| compound | space group | case | theory | remark | result |
|---|---|---|---|---|---|
| VCaBaO4 | I4mm | - | PBEsol | - | density of states within about 0.2 eV of the Fermi level 0.364 states/eV per atom; spin polarisation near the Fermi level 83.80 %; largest spin moment on one atom 0.743 μB |
| WNi4 | I4/m | - | WC | - | density of states within about 0.2 eV of the Fermi level 0.904 states/eV per atom |
| BaSrRu2O6 | Amm2 | +0.5% uniaxial strain along [001] | vdW-DF-cx | - | density of states within about 0.2 eV of the Fermi level 0.667 states/eV per atom; energy relative to the unstrained cell 0.181 meV/atom; uniaxial stress, positive in tension 0.792 GPa |
| SnGaNb6 | Pm-3 | - | revPBE | doubtful: the k-mesh, or the interpolation on it, may be too coarse | density of states within about 0.2 eV of the Fermi level 1.575 states/eV per atom |
| CoPd5Si2Ge | Amm2 | - | revPBE | - | density of states within about 0.2 eV of the Fermi level 0.446 states/eV per atom |
| WMnPAs | P3m1 | - | PBE | not the ground state | density of states within about 0.2 eV of the Fermi level 0.563 states/eV per atom; mean Fermi velocity 3.475 10⁵ m/s; spin polarisation near the Fermi level 1.56 %; largest spin moment on one atom 1.882 μB |
| Nb2TaC3 | P-3m1 | with the lattice vectors of TaNb2N3 | r2SCAN | - | density of states within about 0.2 eV of the Fermi level 0.310 states/eV per atom |
| titanium monoxide | Pm-3m | - | r2SCAN | - | density of states within about 0.2 eV of the Fermi level 0.810 states/eV per atom |